[r²SCAN+rVV10] α-cristobalite SiO2(101) surface with 4.9 single silanol groups per nm², band of the C-C stretch of CH2 bonded to two C (mixed with the bend of CH bonded to two C and Ir; 2 modes per cell) at the reacting site after the step O-H* + Ir(MeCp)(chd) → O-Ir(chd)* + MeCpH (chd = 1,3-cyclohexadiene), simulation cell of 1.6 nm² (remark: such values missed their lab check in r2SCAN+rVV10; the product may have lower forms): position of the band's lowest-lying mode in the harmonic approximation = 859 cm⁻¹, harmonic wave number of the uppermost mode in the band = 884 cm⁻¹, ω_harm for an E-field along the surface normal = 877 cm⁻¹, band position (harmonic, electric vector parallel to the surface) = 872 cm⁻¹